Calculated properties

Formula, Space group, System, Functional, Electron work function [eV]
Hf3Ge, P42/n, (211) surface, DFT-r2SCAN, 4.16
SrAl₂As₂, P6₃/mmc, (10-10) slab, DFT-r2SCAN, 3.44
SrCu₄As₃, P4/mmm, (101) slab, DFT-r2SCAN, 3.01
Sc₂Hf₃Si₃C, P6₃/mcm, (11-22) slab, DFT-r2SCAN, 3.56
Pd₂AgZn, P4/mmm, (102) slab, DFT-r2SCAN, 4.62
Ni₅Si₃, Amm2, "(120) slab, NSP calculation", DFT-r2SCAN, 4.85
HoScZn, Pnma, (112) slab, DFT-PBEsol, 3.51
CdIn, P6₃/mmc, (10-10) slab, r2SCAN+rVV10, 4.07
W₇N, I4/m, (001) slab, DFT-r2SCAN, 4.33
OsO2, P42/mnm, (110) surface, DFT-r2SCAN, 5.05
Fe3Rh2Ir3, P4/mmm, (104) surface, DFT-r2SCAN, 5.06
Mo₅Ru, P-3m1, (20-21) slab, r2SCAN+rVV10, 4.03
TiRu₄BeSi₂, I4₁/amd, (110) slab, DFT-r2SCAN, 4.67
Hf₃Be₂C₄, R-3m, (10-17) slab, DFT-r2SCAN, 3.93
hexagonal MgB₂, -, (10-13) slab, DFT-r2SCAN, 4.42
Co₂FeSi, Fm-3m, (110) slab, DFT-r2SCAN, 4.87
Cs3WMoN5, R3c, (11-20) surface, DFT-r2SCAN, 3.12
MgSb2, Immm, (114) surface, r2SCAN+rVV10, 4.36
Pt₂B, P4₂/mnm, (310) slab, DFT-r2SCAN, 5.33
Ni₄BeSi, P4/mmm, "(113) slab, NSP calculation", DFT-r2SCAN, 5.03
Y₂Tc₃Rh, P6₃/mmc, (0001) slab, DFT-PBEsol, 2.79
Ni₇Pt, Fm-3m, (110) slab, DFT-r2SCAN, 4.58
YAlB4, Cmmm, (221) surface, DFT-r2SCAN, 3.93
Ir₃Ga₃Ge₄, Im-3m, (100) slab, DFT-r2SCAN, 4.44
L11 CoPt, R-3m, (01-15) slab, DFT-r2SCAN, 4.85
L12-ordered AgAu₃, -, (221) slab, DFT-r2SCAN, 4.83
Zr₃RhIr₂In₃, P-62m, (30-32) slab, DFT-r2SCAN, 4.12
Zr₃CuO, Cmcm, (130) slab, DFT-r2SCAN, 3.65
Sc₄Rh₃Ir, I4/mmm, (100) slab, DFT-r2SCAN, 4.05
ScZrTi, P-6m2, (11-22) slab, r2SCAN+rVV10, 3.56
V₃MoN₄, P6₃/mmc, (10-12) slab, DFT-r2SCAN, 4.28
Ti₃N, P6₃22, (20-21) slab, DFT-r2SCAN, 3.13